Q: What does r2SCAN give for cubic Sr₂CoTaO₆ [Fm-3m, cubic] (remark: doubtful: two programs disagree under PBEsol)?
A: The reflectance at 589 nm is 20.08 % and the extinction coefficient at 193 nm is 1.829.

Task: estimate the r2SCAN result for CaYPd4Si2P2 [P4mm] (+1% uniaxial strain along [110]).
Answer: reflectance at 589 nm 43.25 %, refractive index at 589 nm 2.411, extinction coefficient at 589 nm 2.315, refractive index at 193 nm 1.883 and extinction coefficient at 193 nm 1.636

Task: estimate the HSE06+BSE result for monoclinic MgIn₂HfN₄ [P2/m, monoclinic].
Answer: reflectance at 589 nm 24.08 % and refractive index at 589 nm 2.927

Task: estimate the PBEsol result for hexagonal CaAuAs [P-6m2, hexagonal] (uniaxial strain ∥ [1-100]: +1.2%).
Answer: reflectance at 589 nm 46.33 %, refractive index at 589 nm 3.665, extinction coefficient at 589 nm 2.356, refractive index at 193 nm 1.640 and extinction coefficient at 193 nm 1.823